Calculated properties

With HSE06-D3//r²SCAN+rVV10, we obtain for H₂ adsorbate on clean α-quartz SiO₂(0001), siloxane-terminated (coverage 0.70 per nm², intact) (remark: not checked against measurements) an adsorption energy E_ads (negative = exothermic) of -0.07 eV.